Relaxed structures from a DFT study of interstitial Mn at the perfect screw dislocation in Si (Fd-3m)

They can include metastable forms and reference structures, such as a clean host or a free molecule. Learned potentials proposed many of the starting structures, and made any amorphous part.

The defect in the dipole's cell (MnSi576, charge +1, net moment 4 μB), relaxed in r2SCAN:
577
Lattice="20.3435 -18.8596 1.9249 19.8426 18.8596 -1.9245 0 0 15.3992" pbc="T T T"
Si 28.892 9.817 -0.957
Si 13.286 8.964 -0.687
Si 26.657 9.08 -0.735
Si 13.28 6.609 -0.625
Si 15.505 9.772 -0.551
Si 24.412 13.01 -0.574
Si 17.762 5.88 -0.461
Si 24.439 5.941 -0.535
Si 19.98 6.687 -0.452
Si 19.973 9.043 -0.493
Si 22.194 9.848 -0.536
Si 15.505 12.13 -0.517
Si 22.189 12.206 -0.484
Si 17.723 12.934 -0.443
Si 17.789 3.526 -0.323
Si 17.701 15.289 -0.312
Si 19.912 16.105 -0.291
Si 13.569 -0.452 0.048
Si 15.733 0.366 -0.031
Si 39.062 0.386 0.01
Si 19.851 18.456 -0.045
Si 5.596 0.44 0.081
Si 28.791 0.539 0.273
Si 24.628 -3.519 0.375
Si 13.502 -2.811 0.358
Si 5.487 2.784 0.359
Si 34.528 3.471 0.387
Si 26.917 -2.703 0.493
Si 32.309 2.649 0.508
Si 11.318 -3.702 0.643
Si 7.719 3.505 0.609
Si 11.307 -6.02 0.718
Si 7.712 5.879 0.705
Si 30.02 6.676 0.844
Si 29.146 -9.043 0.924
Si 29.149 -6.678 0.85
Si 30.023 9.034 0.92
Si 9.055 -6.684 1.043
Si 9.929 9.011 0.975
Si 9.927 6.648 1.052
Si 31.362 -5.906 1.19
Si 27.772 3.7 1.241
Si 27.766 6.019 1.168
Si 12.163 9.758 1.194
Si 25.546 9.852 1.239
Si 31.349 -3.531 1.287
Si 12.204 2.677 1.35
Si 14.409 5.846 1.347
Si 25.545 12.216 1.301
Si 6.763 -2.664 1.378
Si 16.631 6.647 1.439
Si 23.321 6.714 1.402
Si 16.626 9.003 1.391
Si 23.318 9.07 1.372
Si 18.846 9.808 1.432
Si 14.382 12.912 1.396
Si 4.544 -3.486 1.501
Si 33.582 -2.802 1.536
Si 25.572 2.86 1.532
Si 14.424 3.488 1.492
Si 21.103 5.908 1.48
Si 18.839 12.163 1.476
Si 21.056 12.969 1.465
Si 10.285 -0.55 1.602
Si 18.913 2.741 1.635
Si 21.124 3.552 1.609
Si 21.028 15.323 1.606
Si 33.474 -0.458 1.809
Si 25.486 0.513 1.793
Si 23.305 -0.353 1.882
Si 2.197 0.416 1.907
Si 12.404 0.354 1.882
Si 18.985 0.391 1.9
Si 35.7 0.36 1.91
Si 16.779 -0.429 1.952
Si 6.676 -0.34 2.028
Si 19.157 -16.122 2.18
Si 21.369 -15.308 2.202
Si 21.188 -3.572 2.211
Si 16.827 -2.781 2.184
Si 23.367 -2.742 2.236
Si 21.347 -12.953 2.333
Si 19.079 -6.709 2.339
Si 14.616 -3.589 2.289
Si 35.656 2.703 2.264
Si 4.361 3.572 2.285
Si 16.882 -12.222 2.372
Si 23.566 -12.153 2.409
Si 16.872 -9.865 2.423
Si 23.565 -9.796 2.443
Si 19.095 -9.064 2.382
Si 14.632 -5.943 2.419
Si 21.304 -5.92 2.355
Mn 25.563 -1.923 2.369
Si 14.658 -13.026 2.462
Si 25.794 -6.65 2.517
Si 10.154 -2.773 2.51
Si 12.416 -9.088 2.621
Si 25.788 -9.002 2.582
Si 12.417 -6.741 2.629
Si 28.046 -3.523 2.607
Si 31.162 3.486 2.553
Si 28.025 -5.886 2.717
Si 8.814 2.866 2.656
Si 31.154 5.851 2.693
Si 28.829 0.575 2.781
Si 8.71 0.56 2.932
Si 28.893 9.83 2.9
Si 7.935 -5.866 3.035
Si 11.06 5.847 3.045
Si 32.512 -6.751 3.112
Si 28.915 2.877 3.085
Si 26.663 9.077 3.144
Si 7.946 -3.497 3.154
Si 30.25 -2.766 3.235
Si 11.061 3.481 3.183
Si 13.284 6.634 3.232
Si 26.662 6.72 3.157
Si 13.279 8.996 3.169
Si 24.436 5.943 3.327
Si 15.505 9.781 3.3
Si 22.191 9.841 3.312
Si 15.499 12.137 3.333
Si 24.409 13 3.265
Si 17.756 5.871 3.386
Si 19.975 6.68 3.394
Si 19.97 9.036 3.354
Si 22.187 12.198 3.363
Si 17.717 12.942 3.409
Si 34.714 -3.592 3.451
Si 3.394 -2.718 3.483
Si 15.563 2.699 3.473
Si 17.778 3.515 3.523
Si 24.444 3.589 3.464
Si 17.693 15.298 3.542
Si 36.925 -2.785 3.553
Si 22.239 2.769 3.556
Si 19.905 16.109 3.564
Si 3.241 -0.378 3.821
Si 36.875 -0.432 3.783
Si 26.835 -0.317 3.75
Si 15.604 0.358 3.828
Si 22.287 0.417 3.824
Si 39.081 0.385 3.834
Si 19.831 18.458 3.83
Si 13.379 -0.459 3.93
Si 20.096 -0.398 3.854
Si 5.406 0.435 3.899
Si 32.5 0.357 3.856
Si 22.495 -16.095 4.101
Si 18.031 -15.346 4.138
Si 17.937 -3.572 4.128
Si 20.143 -2.746 4.124
Si 30.381 -0.546 4.14
Si 13.489 -2.803 4.208
Si 5.473 2.793 4.211
Si 18.007 -12.989 4.276
Si 24.688 -12.935 4.337
Si 20.228 -12.182 4.268
Si 20.221 -9.825 4.31
Si 15.753 -6.728 4.332
Si 22.444 -6.663 4.307
Si 17.971 -5.926 4.259
Si 24.674 -3.532 4.277
Si 34.521 3.488 4.251
Si 13.541 -12.241 4.433
Si 15.757 -9.084 4.364
Si 22.446 -9.024 4.355
Si 24.68 -5.882 4.403
Si 32.299 2.682 4.39
Si 26.912 -12.158 4.509
Si 13.539 -9.888 4.5
Si 26.914 -9.804 4.525
Si 11.257 -3.526 4.457
Si 26.916 -2.708 4.452
Si 7.658 3.681 4.496
Si 11.266 -5.9 4.554
Si 7.671 6 4.572
Si 29.155 -6.696 4.705
Si 30.02 6.653 4.686
Si 29.143 -9.054 4.772
Si 9.933 9.02 4.828
Si 30.02 9.016 4.763
Si 9.05 -6.666 4.902
Si 9.924 6.662 4.898
Si 31.404 -6.024 5.023
Si 27.804 5.888 5.032
Si 31.417 -3.705 5.1
Si 27.814 3.512 5.13
Si 12.161 9.775 5.071
Si 25.531 9.875 5.088
Si 6.772 -2.696 5.199
Si 12.214 2.648 5.228
Si 14.409 5.832 5.194
Si 16.627 9.001 5.239
Si 23.312 9.072 5.224
Si 25.531 12.228 5.154
Si 4.55 -3.503 5.338
Si 14.432 3.47 5.345
Si 21.096 5.909 5.328
Si 16.631 6.642 5.289
Si 23.312 6.715 5.256
Si 18.848 9.807 5.28
Si 18.843 12.164 5.322
Si 14.385 12.914 5.255
Si 21.063 12.973 5.312
Si 33.601 -2.811 5.381
Si 25.583 2.788 5.377
Si 8.69 0.53 5.452
Si 18.903 2.739 5.482
Si 21.114 3.553 5.458
Si 21.038 15.329 5.451
Si 33.664 -0.452 5.69
Si 6.571 -0.373 5.733
Si 23.456 -0.379 5.748
Si 18.964 0.387 5.729
Si 25.677 0.44 5.664
Si 16.775 -0.434 5.756
Si 2.196 0.414 5.806
Si 35.83 0.362 5.767
Si 12.3 0.323 5.876
Si 19.165 -16.126 6.024
Si 21.377 -15.316 6.047
Si 16.817 -2.783 6.03
Si 14.609 -3.595 6.135
Si 21.289 -3.536 6.064
Si 23.506 -2.717 6.109
Si 35.677 2.702 6.106
Si 4.358 3.571 6.141
Si 21.353 -12.961 6.181
Si 16.884 -12.213 6.225
Si 19.099 -9.053 6.234
Si 19.092 -6.697 6.193
Si 21.313 -5.891 6.205
Si 14.661 -13.015 6.323
Si 23.573 -12.16 6.26
Si 16.877 -9.856 6.276
Si 23.567 -9.805 6.294
Si 14.63 -5.949 6.261
Si 12.408 -9.09 6.443
Si 25.796 -9.031 6.43
Si 12.407 -6.733 6.431
Si 25.792 -6.672 6.372
Si 8.822 2.752 6.363
Si 31.126 3.484 6.434
Si 28.046 -3.53 6.475
Si 10.163 -2.883 6.504
Si 28.018 -5.893 6.562
Si 31.136 5.853 6.553
Si 30.363 -0.574 6.661
Si 28.891 9.816 6.743
Si 10.267 -0.578 6.781
Si 7.918 -5.861 6.894
Si 11.043 5.843 6.888
Si 32.508 -6.73 7.011
Si 7.916 -3.497 7.033
Si 30.285 -2.88 6.951
Si 11.03 3.476 7.006
Si 26.653 6.728 6.957
Si 13.286 8.965 7.013
Si 26.656 9.076 6.965
Si 28.918 2.76 7.076
Si 13.279 6.609 7.075
Si 15.504 9.773 7.149
Si 24.412 13.01 7.125
Si 17.762 5.878 7.238
Si 24.439 5.929 7.165
Si 19.98 6.686 7.247
Si 19.973 9.042 7.206
Si 22.194 9.848 7.164
Si 15.505 12.13 7.183
Si 22.188 12.206 7.216
Si 34.711 -3.593 7.307
Si 3.414 -2.72 7.325
Si 15.579 2.707 7.332
Si 24.449 3.573 7.294
Si 17.723 12.935 7.257
Si 36.92 -2.782 7.414
Si 22.237 2.767 7.395
Si 17.788 3.524 7.378
Si 17.701 15.289 7.389
Si 19.912 16.106 7.409
Si 32.398 0.325 7.562
Si 22.282 0.413 7.624
Si 13.569 -0.453 7.747
Si 3.371 -0.377 7.679
Si 20.077 -0.403 7.681
Si 26.669 -0.371 7.706
Si 36.873 -0.433 7.682
Si 15.732 0.365 7.67
Si 39.062 0.387 7.709
Si 19.85 18.457 7.655
Si 5.596 0.44 7.781
Si 20.152 -2.753 7.949
Si 22.489 -16.093 7.962
Si 18.043 -15.339 7.983
Si 17.941 -3.566 7.971
Si 28.786 0.537 7.983
Si 18.014 -12.985 8.123
Si 20.232 -12.181 8.113
Si 17.965 -5.922 8.106
Si 24.642 -3.51 8.095
Si 13.502 -2.811 8.06
Si 5.486 2.784 8.059
Si 34.528 3.472 8.088
Si 24.69 -12.934 8.197
Si 20.223 -9.826 8.157
Si 15.752 -9.082 8.215
Si 22.444 -9.024 8.201
Si 15.745 -6.725 8.183
Si 22.438 -6.668 8.152
Si 24.66 -5.868 8.245
Si 32.309 2.65 8.209
Si 13.526 -12.229 8.287
Si 13.524 -9.865 8.348
Si 11.317 -3.702 8.343
Si 26.857 -2.692 8.257
Si 7.718 3.505 8.309
Si 26.906 -12.137 8.409
Si 26.912 -9.788 8.404
Si 11.307 -6.021 8.417
Si 7.712 5.879 8.407
Si 30.016 6.673 8.544
Si 29.148 -9.046 8.625
Si 29.154 -6.683 8.554
Si 30.022 9.031 8.619
Si 9.055 -6.685 8.743
Si 9.929 9.01 8.677
Si 9.927 6.647 8.754
Si 31.366 -5.906 8.89
Si 27.751 3.69 8.941
Si 27.764 6.008 8.868
Si 12.163 9.758 8.895
Si 25.546 9.852 8.938
Si 31.369 -3.532 8.993
Si 12.204 2.677 9.05
Si 14.409 5.845 9.046
Si 25.545 12.216 9
Si 6.762 -2.665 9.078
Si 16.631 6.647 9.138
Si 23.322 6.711 9.1
Si 16.626 9.003 9.09
Si 23.318 9.068 9.07
Si 18.846 9.809 9.131
Si 14.383 12.912 9.097
Si 4.543 -3.486 9.2
Si 33.595 -2.802 9.237
Si 25.566 2.801 9.225
Si 14.424 3.487 9.192
Si 21.103 5.907 9.177
Si 18.838 12.164 9.176
Si 21.056 12.97 9.165
Si 10.285 -0.55 9.302
Si 18.914 2.738 9.335
Si 21.124 3.55 9.307
Si 21.027 15.323 9.306
Si 33.478 -0.457 9.509
Si 25.495 0.443 9.531
Si 23.334 -0.381 9.606
Si 2.197 0.416 9.607
Si 12.404 0.354 9.582
Si 18.984 0.388 9.6
Si 35.702 0.361 9.609
Si 16.779 -0.431 9.652
Si 6.675 -0.34 9.728
Si 19.158 -16.122 9.879
Si 21.369 -15.307 9.901
Si 21.275 -3.542 9.907
Si 16.831 -2.783 9.884
Si 21.348 -12.952 10.033
Si 19.087 -6.702 10.038
Si 21.305 -5.896 10.049
Si 14.619 -3.589 9.989
Si 23.483 -2.722 9.95
Si 35.657 2.704 9.963
Si 4.361 3.573 9.985
Si 16.882 -12.22 10.072
Si 23.566 -12.151 10.109
Si 16.875 -9.862 10.123
Si 23.566 -9.793 10.142
Si 19.096 -9.059 10.081
Si 14.632 -5.944 10.119
Si 14.659 -13.025 10.162
Si 25.791 -6.632 10.217
Si 10.153 -2.774 10.21
Si 12.415 -9.09 10.321
Si 25.786 -8.988 10.281
Si 12.417 -6.741 10.329
Si 28.045 -3.501 10.289
Si 31.156 3.484 10.253
Si 28.027 -5.869 10.408
Si 8.814 2.865 10.356
Si 31.153 5.849 10.393
Si 28.806 0.565 10.502
Si 8.71 0.559 10.631
Si 28.894 9.831 10.599
Si 7.935 -5.866 10.734
Si 11.06 5.847 10.746
Si 32.512 -6.751 10.813
Si 28.909 2.87 10.779
Si 26.663 9.078 10.843
Si 7.945 -3.498 10.854
Si 30.252 -2.771 10.928
Si 11.061 3.481 10.884
Si 13.284 6.634 10.932
Si 26.662 6.721 10.853
Si 13.279 8.996 10.869
Si 24.438 5.94 11.023
Si 15.505 9.781 11
Si 22.192 9.84 11.01
Si 15.499 12.137 11.033
Si 24.409 13 10.964
Si 24.451 3.587 11.145
Si 17.756 5.872 11.085
Si 19.975 6.681 11.091
Si 19.97 9.037 11.052
Si 22.187 12.197 11.062
Si 17.717 12.941 11.109
Si 34.716 -3.592 11.154
Si 3.394 -2.718 11.183
Si 15.563 2.699 11.172
Si 17.779 3.516 11.221
Si 17.694 15.297 11.244
Si 36.927 -2.784 11.255
Si 22.242 2.775 11.253
Si 19.905 16.109 11.265
Si 26.77 -0.333 11.399
Si 3.241 -0.378 11.521
Si 36.875 -0.431 11.484
Si 15.604 0.357 11.526
Si 22.283 0.425 11.512
Si 39.082 0.385 11.534
Si 19.831 18.458 11.53
Si 13.379 -0.459 11.629
Si 20.097 -0.4 11.553
Si 5.406 0.435 11.599
Si 32.502 0.358 11.554
Si 22.495 -16.094 11.8
Si 18.032 -15.345 11.838
Si 17.95 -3.57 11.825
Si 20.16 -2.751 11.801
Si 30.383 -0.547 11.828
Si 24.633 -3.492 11.937
Si 13.488 -2.803 11.906
Si 5.473 2.793 11.91
Si 34.522 3.489 11.949
Si 18.007 -12.988 11.976
Si 24.688 -12.933 12.036
Si 20.228 -12.182 11.967
Si 20.22 -9.824 12.008
Si 15.754 -6.727 12.031
Si 22.437 -6.662 11.998
Si 17.972 -5.924 11.956
Si 26.846 -2.658 12.049
Si 13.54 -12.241 12.133
Si 15.758 -9.084 12.063
Si 22.443 -9.021 12.051
Si 24.659 -5.853 12.096
Si 32.3 2.682 12.086
Si 26.91 -12.153 12.209
Si 13.539 -9.888 12.199
Si 26.911 -9.797 12.222
Si 11.257 -3.526 12.156
Si 7.658 3.682 12.195
Si 11.266 -5.9 12.253
Si 7.671 6 12.27
Si 29.151 -6.692 12.396
Si 30.021 6.655 12.384
Si 29.141 -9.05 12.47
Si 9.932 9.022 12.526
Si 30.02 9.018 12.462
Si 9.051 -6.666 12.601
Si 9.923 6.664 12.597
Si 31.401 -6.024 12.723
Si 27.805 5.892 12.73
Si 31.413 -3.705 12.794
Si 27.812 3.517 12.822
Si 12.16 9.775 12.771
Si 25.531 9.876 12.786
Si 6.772 -2.696 12.898
Si 12.214 2.648 12.927
Si 14.41 5.832 12.894
Si 16.627 9.001 12.938
Si 23.313 9.073 12.922
Si 25.531 12.229 12.854
Si 4.551 -3.503 13.037
Si 14.433 3.47 13.045
Si 21.095 5.916 13.025
Si 16.631 6.642 12.988
Si 23.313 6.717 12.951
Si 18.849 9.807 12.979
Si 18.843 12.164 13.022
Si 14.383 12.913 12.955
Si 21.063 12.973 13.012
Si 33.597 -2.811 13.083
Si 25.58 2.801 13.069
Si 8.69 0.53 13.152
Si 18.905 2.743 13.18
Si 21.114 3.564 13.151
Si 21.04 15.329 13.151
Si 25.677 0.457 13.331
Si 33.664 -0.452 13.389
Si 6.571 -0.373 13.432
Si 23.459 -0.363 13.434
Si 18.964 0.391 13.424
Si 16.776 -0.432 13.455
Si 2.196 0.414 13.506
Si 35.83 0.362 13.468
Si 12.3 0.323 13.576
Si 19.166 -16.125 13.724
Si 21.377 -15.316 13.747
Si 16.819 -2.783 13.72
Si 14.61 -3.594 13.832
Si 21.286 -3.533 13.759
Si 23.498 -2.702 13.8
Si 35.677 2.702 13.804
Si 4.358 3.571 13.841
Si 21.353 -12.96 13.88
Si 16.884 -12.212 13.924
Si 19.1 -9.052 13.933
Si 19.091 -6.696 13.891
Si 21.312 -5.888 13.899
Si 14.662 -13.014 14.022
Si 23.573 -12.158 13.959
Si 16.878 -9.855 13.975
Si 23.565 -9.802 13.99
Si 14.631 -5.949 13.959
Si 12.408 -9.089 14.143
Si 25.792 -9.021 14.126
Si 12.408 -6.732 14.13
Si 25.783 -6.657 14.059
Si 28.032 -3.526 14.057
Si 8.822 2.752 14.061
Si 31.129 3.484 14.13
Si 10.163 -2.883 14.203
Si 28.011 -5.888 14.255
Si 30.364 -0.576 14.346
Si 31.136 5.854 14.251
Si 10.267 -0.578 14.48
Si 7.918 -5.861 14.593
Si 30.264 -2.879 14.638
Si 11.043 5.843 14.587
Si 32.505 -6.73 14.71
Si 7.916 -3.496 14.732
Si 11.03 3.476 14.705
Si 26.655 6.732 14.654
Si 28.918 2.765 14.767
Si 34.707 -3.593 15.008
Si 3.414 -2.72 15.024
Si 15.58 2.708 15.031
Si 24.447 3.586 14.985
Si 36.917 -2.783 15.115
Si 22.234 2.785 15.09
Si 32.396 0.324 15.261
Si 22.284 0.436 15.297
Si 3.371 -0.377 15.379
Si 20.079 -0.392 15.379
Si 36.872 -0.434 15.382
Si 26.667 -0.35 15.369
Si 20.138 -2.744 15.631
Si 22.489 -16.093 15.661
Si 18.043 -15.339 15.682
Si 17.93 -3.565 15.668
Si 18.014 -12.985 15.822
Si 20.233 -12.181 15.812
Si 22.436 -6.666 15.847
Si 17.965 -5.922 15.804
Si 24.69 -12.933 15.896
Si 20.223 -9.825 15.856
Si 15.752 -9.082 15.914
Si 22.446 -9.024 15.9
Si 15.744 -6.725 15.882
Si 13.526 -12.229 15.986
Si 13.524 -9.865 16.047
Si 24.664 -5.875 15.954
Si 26.906 -12.136 16.106
Si 26.911 -9.787 16.098
